Computed values

An O atom (bonded to 1 In and 2 Ga at 1.82 to 2.15 Å) in amorphous InGaZnO4 of low density (5.53 g/cm³) (defect-free, quenched sample 6) was studied in HSE06 on r²SCAN geometries (remark: such values missed their lab check; a learned potential made the glass), where its quadrupole coupling C_Q of ¹⁷O equals 5.77 MHz.